First-principles data

## interstitial hydrogen near the Si2N2O/Si(001) heterointerface, 0.1 Å from interface 2 in a-Si2N2O, bonded to 1 N for q = +1 and to 1 Si for q = -1
HSE06 hybrid DFT results
remark: one site in one model; one charge is only metastable; its depth differs with its charge; this method missed its lab check; includes rebonding
vertical level above valence band of Si (charge 0 to +1): 0.03 eV
relaxation energy after the vertical transition (charge 0 to +1): 1.45 eV
mass-weighted displacement ΔQ between the charge states (+1/0): 6.1 amu^½ Å